crystal	symmetry	system	functional	spin-up minus spin-down electron count in the atom's Voronoi cell [electrons]
diamond cubic Si	Fd-3m	Se on Si's site next to a vacancy of Si, charge +1, spin 1/2, about Cs symmetry, nucleus: Si with 4 Si at 2.35 to 2.36 Å, 3.83 Å from the atom with the most spin, mean of 2 alike	PBEsol on HSE06 geometries	0.035